amorphous oxide with a metal composition of In:Ga:Zn = 1:3:6, O atom (bonded to 2 Ga and 1 Zn at 1.84 to 1.96 Å), pristine, quenched model 6; LAK on r2SCAN geometries (remark: such values missed their lab check; a learned potential made the glass); quadrupole coupling C_Q of ¹⁷O 4.98 MHz